Simulation summary

Task: estimate the HSE12+SOC result for MgCu$_2$SiS$_2$Te$_2$ in Fmm2, no. 42.
Answer: mean electron effective mass 0.28 electron masses

Q: What does HSE give for GaAlB2P4 in Cm?
A: The computed band gap is 1.39 eV.

Task: estimate the GGA-PBEsol result for PdRh$_2$Ru in P4/mmm, no. 123.
Answer: formation energy 0.02 eV per atom

Task: estimate the DFT-LDA result for InGa2AlSbP3 in Pm (remark: doubtful: it includes the strain energy of another functional's geometry).
Answer: formation energy -0.29 eV per atom